Sr3YIr8 (Cm, no. 8), neutral Ir monovacancy (site 3 of 4), 36-atom supercell by r2SCAN+SOC → density of states within about 0.4 eV of the Fermi level 0.789 states/eV per atom
NbWAlC (P-3m1, no. 164), neutral Al antisite on the Nb site, 32-atom supercell by PBEsol → density of states within about 0.4 eV of the Fermi level 0.408 states/eV per atom
TaVMoRu (P4mm, no. 99) by HSE06 (remark: doubtful: the average over energy may be far from the value at the Fermi level itself, and can even change the other way) → density of states within about 0.4 eV of the Fermi level 0.300 states/eV per atom
MgSc14Hf (P4/mmm, no. 123) by r2SCAN → density of states within about 0.4 eV of the Fermi level 1.607 states/eV per atom
Sr2Pt2Al3 (C2/m) by rev-vdW-DF2 → density of states within about 0.4 eV of the Fermi level 0.448 states/eV per atom
Ti5Co2 (P-1), Ta substituting for Ti (12-fold site), 1 in 20 by r2SCAN+SOC → density of states within about 0.4 eV of the Fermi level 0.874 states/eV per atom
As9SeS5 (Cm) by vdW-DF-C09 → density of states within about 0.4 eV of the Fermi level 0.397 states/eV per atom
Co2Cu3AgAl4 (Amm2, no. 38) by PBEsol → density of states within about 0.4 eV of the Fermi level 0.781 states/eV per atom, spin polarisation near the Fermi level -53.84 %, largest spin moment on one atom 1.572 μB, energy of mixing from CoCu2Al2 and CoAg2Al2 in the I4/mmm structure 13.90 meV/atom
AuCu3Sn2Bi2 (P3m1, no. 156) by r2SCAN → density of states within about 0.4 eV of the Fermi level 0.402 states/eV per atom
Fe11Si5 (Pm-3m) by r2SCAN → density of states within about 0.4 eV of the Fermi level 0.706 states/eV per atom, spin polarisation near the Fermi level -7.48 %, largest spin moment on one atom 2.773 μB
MnFe2Si (Fm-3m, no. 225) by AM05 → density of states within about 0.4 eV of the Fermi level 0.850 states/eV per atom, spin polarisation near the Fermi level 81.91 %, largest spin moment on one atom 2.451 μB
LaPdGa (P-6m2, no. 187), In substitutional on Ga, substitution level 1/12 by TM → density of states within about 0.4 eV of the Fermi level 0.795 states/eV per atom